Computed values

At the r2SCAN level, anatase HfO2 shows a vibrational free energy (50 K) of 66 meV/atom, a vibrational free energy (100 K) of 64 meV/atom, a vibrational free energy (200 K) of 55 meV/atom, a vibrational free energy (298 K) of 37 meV/atom, a vibrational free energy (600 K) of -52 meV/atom and a vibrational free energy (1000 K) of -225 meV/atom. According to r2SCAN + spin-orbit coupling, half-Heusler ErAuSn (F-43m) (remark: The undoped crystal's own electrons and holes change the coefficient by 10 μV/K or more up to 10²⁰ per cm³ at 300 K, up to 10²⁰ at 600 K and up to 10²⁰ at 900 K, and the second set's often at heavier doping and lower temperature too. Those values, of which some even have their sign reversed, hang on the overlap, and on giving electrons and holes the same relaxation time. r2SCAN can close a real gap. In the DFT code and without spin-orbit coupling, HSE06 gives these bands a gap of 0.20 eV) has a undoped conductivity over relaxation time (300 K) of 5.8 ×10¹⁸ per Ω m s, a undoped conductivity over relaxation time (600 K) of 10 ×10¹⁸ per Ω m s and a undoped conductivity over relaxation time (900 K) of 16 ×10¹⁸ per Ω m s.